Simulation summary

Q: What does SevenNet-0 (machine-learned potential) give for tetragonal Al2Ni5Ti3 [#123]?
A: The volume is 12.9 Å³ per atom.

Q: What does PET-OMat-S (machine-learned potential) give for tetragonal SnNiAg2 [#129]?
A: The volume is 17.1 Å³ per atom.